First-principles data

compound; space group; case; observed; theory; remark; result
alpha-terbium; -; -; bulk modulus = 39.9 GPa; r2SCAN0; -; K0 43 GPa
Y₃Sc₂Al₃O₁₂ garnet; -; -; band gap = 6.0 eV (garnet, 298 K); SCAN; -; theoretical minimum direct energy gap 4.94 eV
Ba₂In₂Se₅; Pbca; r2SCAN+rVV10 optimized structure; -; hybrid DFT (HSE06); -; theoretical band gap 2.36 eV
Heusler Rh₂MnSn; -; -; saturation moment per atom = 0.775 μB (L21, spontaneous magnetisation at 4.2 or 5 K); BEEF-vdW; in its own antiferromagnetic order; net magnetic moment μ 0.00 Bohr magnetons per atom
Ba₃MgTa₂O₉ (barium magnesium tantalate); P-3m1; -; -; r2SCANh; -; theoretical minimum direct energy gap 4.92 eV
Rb2CO3; P21/c; -; -; r2SCAN+D3; -; "a 5.847 Å; b lattice parameter 10.079 Å; c-axis length 7.191 Å; β angle 99.21 °"
chalcopyrite copper gallium telluride; -; -; bulk modulus = 44 GPa (chalcopyrite); PBE+D3; -; K0 55 GPa
AlAs (aluminum arsenide); -; -; zone-centre TO phonon = 362 cm⁻¹ (300 K); DFT (PBE); -; TO phonon frequency at Γ 346 1/cm